Simulation summary

- underdense amorphous InGaZnO4 of density 5.53 g/cm³, O atom (neighbours Ga at 1.85 Å (which has 4 O), Ga at 1.90 Å (4 O), In at 2.16 Å (6 O)), pristine, quenched model 2: HSE06 ΔSCF on r2SCAN geometries (remark: not checked against measurements; a learned potential made the glass) ΔBE(O 1s) relative to the O mean in the defect-free film 0.47 eV
- one Rh atom on a free-standing octahedral (1T) PtS2 monolayer missing one S atom from the upper face and a nearest S atom from the lower face, adsorbed state, 46-atom supercell of the sheet: HSE06+rVV10 on r2SCAN+rVV10 geometries E_HOMO − E_vac (atom side) -6.19 eV, LUMO energy relative to the vacuum level on the atom's side -4.80 eV
- a-SiO2 slab with 4.1 surface OH per nm², dichlorobis(cyclopentadienyl)hafnium adsorbed on a full inhibitor layer of (dimethylamino)trimethylsilane (bound by SiMe3(NMe2) + H* → SiC3H9* + C2H7N; 2.8 per nm²), lateral cell area 1.45 nm², under 10 Pa of gas: transition-state theory on optB88-vdW//r2SCAN+rVV10 (remark: not checked against measurements; one patch of a glass that a learned potential made; the slab has a lower form; with estimated vibrations) log10 of the equilibrium fractional coverage by the intact molecule at 250 °C, ignoring reactions -6.5
- the gas-phase dissociation SiOF2 → SiF2 + O: B2GP-PLYP-D3(BJ)//ωB97X-D3(BJ) (remark: not checked against measurements) bond dissociation energy at 0 K 5.23 eV
- reaction Ta((CH3)3CN)N* → TaN* + (CH3)3CN* on N-terminated ε-TaN(10-11): rev-vdW-DF2 (remark: this method missed its lab check; no saddle, and the path may rise further) ΔE_max of the proposed path vs. adsorbed reactant 1.17 eV
- reaction [Ni(H2O)6]²⁺ + C4H13N3 ⇌ [Ni(C4H13N3)(H2O)3]²⁺ + 3 H2O in aqueous solution, ligand, in any protonation state: diethylenetriamine: ωB97M-V/SMD//B3LYP-D4 with no outer waters (remark: this method missed its lab check; the method's mean absolute error on like measurements is 8.1 log units) log10 of the stability constant at 25 °C 21.0, standard-state reaction Gibbs free energy (25 °C) -119.9 kJ mol⁻¹
- CaF2-type CoSi2, manganese substituting for cobalt: r²SCAN (remark: not checked against measurements) isotropic elastic dipole (positive for lattice expansion) 5.6 eV
- Ti(OiPr)4 adsorbed on TiN(111), with a full layer of O in the places of the next N, and H on one O in three, molecular adsorption, coverage 0.62 nm⁻²: rev-vdW-DF2 (remark: an idealized termination) closest bonding distance of adsorbate Ti to surface O 2.23 angstrom
- H interstitial in amorphous In-Ga-O (In:Ga = 2:1): HSE06 (relaxed in HSE06) (remark: a learned potential made the glass; not checked against measurements; in r2SCAN it would probably ionise first at some sites) standard deviation among sites of the lowest barrier to a single H jump between cations, q = -1 0.32 eV
- bare (0001) face of ruthenium, inhibitor layer of hexafluoroacetylacetone (enol) (bound by Hhfac → C5HO2F6* + ½ H2), 1.57 nm² supercell: r2SCAN+rVV10 (remark: this method missed its lab check on layers' densities and losses) saturated surface coverage, with filling stopped when sites run out or the energy gain per further molecule is more than 2.0 eV below that of the first 2.5 molecules per nm²
- cubic Pt in Fm-3m, No. 225, isolated 1.76 nm thick (100) slab, 9 ML, T = 300 K, I ∥ [011]: RPBE on rescaled PBEsol geometries (remark: not checked against measurements) width-normalised ballistic conductance for a chemical potential shift of -0.2 eV 38.7 G₀/nm, width-normalised ballistic conductance for a chemical potential shift of -0.1 eV 37.9 G₀/nm, width-normalised ballistic conductance for a chemical potential shift of +0.1 eV 32.3 G₀/nm, width-normalised ballistic conductance for a chemical potential shift of +0.2 eV 29.4 G₀/nm
- amorphous InGaZnO_x (In/Ga/Zn molar ratio 10/1/1), O atom (bonded to 2 In and 1 Zn; 3.00 Å from the defect) at interstitial H (charge -1; as a hydroxyl; nearest metals Zn at 2.3 Å, Ga at 2.4 Å, In at 2.6 Å, In at 2.6 Å and In at 2.9 Å): r²SCAN (remark: such values missed their lab check; a learned potential made the glass; it may ionize in a larger cell; metals trap two of the electrons, and in HSE06 such forms are almost never as stable as charge +1; includes a lasting rearrangement of the glass) C_Q(¹⁷O) 4.95 MHz, electric-field-gradient (EFG) asymmetry η 0.22
- reaction TaO2Br(g) → TaO2(g) + Br(g): ωB97M-V//ωB97X-D3(BJ) (remark: not checked against measurements) bond dissociation energy at 0 K 3.93 eV
- amorphous ZrO2 on an amorphous Al2O3 substrate, O atom (bonded to 3 Al at 1.75 to 2.04 Å; 3.5 Å from the defect's centre; 3.3 Å into the amorphous Al2O3 from the interface) at interstitial H (charge -1; 2.0 Å into the amorphous Al2O3 from the interface) in a stack: HSE06 ΔSCF (remark: atoms' shifts narrowly missed their lab check; one small model of the interface; includes a wider rearrangement of the stack) O 1s binding energy shift with respect to the same atom without the defect -0.27 eV
- amorphous InGaZnO_x (In/Ga/Zn molar ratio 1/1/4), In atom (bonded to 5 O at 2.07 to 2.22 Å), pristine, quenched model 2: LAK on r2SCAN geometries (remark: such values missed their lab check, which had only other elements; a learned potential made the glass) QCC C_Q for In-115 195 MHz
- gaseous GaC6H16N, the monomer of Ga2(NiPr2)2H4, from the crystal with space group C2/c, 2 formula units per primitive cell, hypothetical packing copied from the Al analogue: rev-vdW-DF2 μ 1.20 D, lowest harmonic vibrational frequency 48 cm⁻¹